First-principles data

DFT (PBE) predicts that the (11-20) face of SnGeSTe (space group R3m) (6.2 Å film) has a calculated Eg^dir of 0.490 eV.
DFT (PBE) predicts that a neutral gallium-on-aluminum antisite in Ga3AlN4 (space group P-43m) (32-atom cell, from the pure elements) has a formation enthalpy of 1.82 eV.
DFT (PBEsol) gives the (001) surface of MnS (space group Fm-3m) (12.4 Å film) (remark: not the ground state) a net magnetization of 2.08 Bohr magnetons per atom.
DFT (PBE) gives the (100) surface of Fe3Ni2 (space group C2/m) (11.6 Å film) a calculated E_gap of 0.00 eV.
DFT (PBEsol) predicts that Hf3Ti3Cr2N8 (space group Immm) has an E_f of -1.59 eV/atom.
DFT (LDA) gives a neutral cobalt monovacancy in NiCoSi4 (space group R-3m) (24-atom cell, from the pure elements) (remark: doubtful: it includes the strain energy of another functional's geometry) a formation enthalpy of 3.39 eV.
DFT (PBE) gives an ultrathin sheet of iridium ditelluride (space group P-3m1) (2 layers) a DOS within ~0.2 eV of EF of 0.718 states/eV per atom.
PET-OMat-S (machine-learned potential) predicts that HfZr7C6N2 (space group C2/m) has a bulk modulus of 222 GPa.
DFT (PBEsol) predicts that the (10-10) surface of hcp Ni (space group P63/mmc) (8.5 Å film) has a specific surface energy of 2.34 J m⁻². In the lab, Ni (Fm-3m) shows a mean surface energy of 2.28 J/m².
hybrid DFT (HSE06) predicts that the (010) face of CdHgZnTe3 (space group Imm2) (9.0 Å film) has an E_vac − E_CBM of 3.61 eV.
r²SCAN+rVV10 predicts that Ga4SnO8 (space group C2/m) has a calculated largest spacing between adjacent energy levels near the Fermi level of 2.791 eV and a calculated energy gap between occupied and unoccupied states of 2.791 eV.
optB88-vdW gives an ultrathin sheet of W3MoS6Se2 (space group Cm) (1 layer) a calculated E_gap of 1.76 eV.